{"formula": "cubic SrPd₂ (111)/hexagonal MgB₂ (0001) interface", "xc": "r2SCAN+rVV10", "work of separation [J/m²]": 2.59, "shortest distance across [Å]": 2.06, "contact potential [eV]": -2.78}
{"formula": "SiC (110) (F4̄3m)/trigonal MgI₂ (0001) interface", "xc": "r2SCAN+rVV10", "work of separation [J/m²]": 0.24, "shortest distance across [Å]": 3.49, "interface dipole [eV]": 0.31}
{"formula": "α-Ti₃SiC₂ (0001)/orthorhombic Bi₂S₃ (100) interface", "xc": "r2SCAN+rVV10", "remark": "this method failed a lab check: work of separation", "work of separation [J/m²]": 3.06}
{"formula": "tetragonal CdSnAs₂ (110)/tetragonal AlInAs₂ (112) [zincblende (110)] interface, lattice match 2", "xc": "r2SCAN+rVV10", "work of separation [J/m²]": 1.46, "shortest distance across [Å]": 2.43, "interface dipole [eV]": -0.04}
{"formula": "tetragonal NiF₂ (110)/cubic ZnS (110) interface", "xc": "r2SCAN+rVV10", "work of separation [J/m²]": 0.41, "shortest distance across [Å]": 2.10, "interface dipole [eV]": 0.20}
{"formula": "hexagonal PdTe (101̄0)/rhombohedral RbTmS₂ (101̄4) interface", "xc": "r2SCAN+rVV10", "remark": "this method failed a lab check: work of separation", "work of separation [J/m²]": 0.35}
{"formula": "tetragonal TeO₂ (110)/trigonal Ag₂BaS₂ (0001) interface", "xc": "r2SCAN+rVV10", "work of separation [J/m²]": 0.37, "shortest distance across [Å]": 2.47, "interface dipole [eV]": -0.35}
{"formula": "RuAl (110)/W-terminated tungsten carbide-type WC (0001) stack", "xc": "r2SCAN+rVV10", "work of separation [J/m²]": 5.07, "work of adhesion (at most twice the metal's surface energy) [J/m²]": 5.07, "contact angle [degrees]": 29, "spacing [Å]": 2.31}
{"formula": "C15 MgCu₂ (100)/tetragonal Ca₄As₂O (001) interface", "xc": "r2SCAN+rVV10", "remark": "this method failed a lab check: work of separation", "work of separation [J/m²]": 1.19}
{"formula": "monoclinic Pt₃Si (101̄)/cubic GaAs (110) interface", "xc": "r2SCAN+rVV10", "remark": "this method failed a lab check: work of separation", "work of separation [J/m²]": 1.79}
{"formula": "Pnma SrZrO3(010) on Fm-3m SrS(100)", "xc": "r2SCAN+rVV10", "work of separation [J/m²]": 1.74, "shortest distance across [Å]": 2.59, "interface dipole [eV]": -0.43}
{"formula": "marcasite-type NiSb₂ (010)/cubic DyH₂ (111) interface", "xc": "r2SCAN+rVV10", "work of separation [J/m²]": 1.61, "shortest distance across [Å]": 2.73, "contact potential [eV]": 1.69}
{"formula": "L21 Co₂FeAl (110)/monoclinic NdSe₂ (100) interface", "xc": "r2SCAN+rVV10", "remark": "this method failed a lab check: work of separation", "work of separation [J/m²]": 1.59}
{"formula": "cubic CoSi₂ (111)/tetragonal AgGaS₂ (110) interface", "xc": "r2SCAN+rVV10", "remark": "this method failed a lab check: work of separation", "work of separation [J/m²]": 1.22}
{"formula": "hexagonal WN (0001)/monoclinic B₄C (010) interface", "xc": "r2SCAN+rVV10", "remark": "this method failed a lab check: work of separation", "work of separation [J/m²]": 5.99}
{"formula": "P63/mmc Os(0001) on P-3m1 HfS2(0001)", "xc": "r2SCAN+rVV10", "remark": "this method failed a lab check: work of separation", "work of separation [J/m²]": 1.24}